{"compound": "Y3Pt2Ni", "space_group": "P4/mmm", "system": "(110) surface, 12.1 Å film", "method": "HSE06", "density of states N(E) averaged over approximately EF ± 0.2 eV [states/eV per atom]": 0.477}